DFT results

At the DFT-HSE06 level, interstitial H near the interface of HfO2 on In-terminated InP(001) (1.5 Å into the InP from interface 2, the lower cation-terminated (001) face of InP against HfO2, bonded to 1 P at charge +1, bonded to 1 P at charge -1) (remark: one site in one model; one charge is only metastable; a charge may be bound only by the small cell; this method missed its lab check) shows a transition level above valence band of InP (+1/0) of 1.84 eV, a transition level below conduction band of InP (+1/0) of -0.52 eV, a transition level above valence band of amorphous HfO2 (+1/0) of 3.37 eV, a transition level below conduction band of amorphous HfO2 (+1/0) of 2.18 eV, a transition level above valence band of InP (0/-1) of 1.57 eV and a transition level below conduction band of InP (0/-1) of -0.24 eV.